Calculated properties

Calculations on the cleavage of the Si-O bond in the HSQ model cluster SiH2(OH)-OSiH3 by aqueous F⁻ (3 further explicit waters, etchant at 1 mol/L, associative path) with PBE0-D3(BJ)/SMD//B3LYP-D4 (remark: this method missed its lab check; the change with temperature is unreliable; rough, as its top isn't a saddle) yield a log10 of the Eyring rate per bond in s⁻¹ (80 °C, 1 mol/L of etchant) of 2.7. Calculations on wurtzite-type AlN with calcium substituted on 25% and titanium on 25% of the cation sites (stress-free, one quasi-random Al24Ca12Ti12N48 cell) with DFT (PBEsol) (remark: the same calculation in r2SCAN+rVV10 missed its lab check) yield an optical permittivity perpendicular to c of 6.01 and an optical permittivity along c of 6.18. Calculations on monolayer BN supported by a polar CuInP2Se6 monolayer (√7×√7 on 1×1 cells, rotated by 19°, the polar layer strained to fit, the polar layer's dipole away from BN, which lies on its side without the Cu) with optB86b-vdW (remark: not checked against measurements) yield a valence band maximum relative to the vacuum above of -5.881 eV and a conduction band minimum relative to the vacuum above of -5.133 eV. With HSE06-D3(BJ)//r2SCAN+rVV10, we obtain for the reaction PH3(g) → PH2* + H* (dissociative adsorption) at the two atoms of one dimer (bare Si and bare Si) on clean Si(001)-2×1 with a single Ge atom at the nearest non-bonded equivalent surface site (2.36 nm² cell) (remark: not checked against measurements; the adsorbed state is at another site) an adsorption energy before reaction (negative if bound) of -1.48 eV. Calculations on 2H-MoSe2 (space group P63/mmc) with Nb replacing 2% of the Mo atoms (3.2×10²⁰ cm⁻³) (bulk layered crystal, periodic array of neutral dopants, at the undoped r2SCAN+rVV10 lattice, no spin-orbit coupling) with r2SCAN on r2SCAN+rVV10 geometries (remark: the same calculation in HSE06 missed its lab check) yield an optical effective mass of the holes of 0.988 m_e and a unscreened plasma energy of 0.671 eV. With r2SCAN meta-GGA, we obtain for a substitutional W impurity at the Al site in Al3Ti (titanium trialuminide) [I4/mmm] (the 2b Al site, D022 structure) a relaxation volume (256-site supercell) of -0.4 Å³, a distance from the defect atom to the nearest Ti atom of 2.73 Å and a Bader charge of the W defect atom of -1.74 e. Calculations on an acetic acid molecule adsorbed on the bare (110) surface of InP (coverage 0.68 per nm², intact) with HSE06-D3//r2SCAN+rVV10 (remark: the same calculation in r2SCAN+rVV10 missed its lab check) yield an adsorption energy (negative if bound) of -1.12 eV. With detailed balance with unit sticking on r2SCAN+rVV10//rev-vdW-DF2, we obtain for BH2Cl on Mo(111) (remark: the same calculation in rev-vdW-DF2 missed its lab check on binding energies; some starts fell apart, so it may be short-lived) a log10 of the desorption rate constant in s⁻¹ (200 °C) of -12.7, a log10 of the desorption rate constant in s⁻¹ (300 °C) of -7.6 and a log10 of the desorption rate constant in s⁻¹ (400 °C) of -4.1.